First-principles data

monoclinic Bi₂SbGaTe₆ (space group Cm, No. 8), two-dimensional structure, 1 layer / DFT (LDA) / electron affinity (EA): 5.02 eV
trigonal MoNbCN (space group P3m1, No. 156), neutral Nb-on-Mo antisite defect, 36-atom cell / DFT-PBE / electronic DOS in a window of about ±0.4 eV centered on the Fermi energy: 0.345 states/eV per atom